Simulation summary

* LaRhNiSnSb (space group P4/nmm), neutral Rh-on-Sb antisite, 30-atom cell: r2SCAN meta-GGA electronic density of states near the Fermi level (within about 0.4 eV) 0.629 states/eV per atom
* monoclinic Cs₂CuAgCrTe₄ (space group No. 8): r2SCAN meta-GGA ρ 5.809 g/cm^3, mean distance to the closest neighbouring atom 2.972 Å, lattice parameter a 16.20 Å, lattice constant b 4.214 Å, length of lattice vector c 8.852 Å, conventional unit-cell parameter β 108.9 °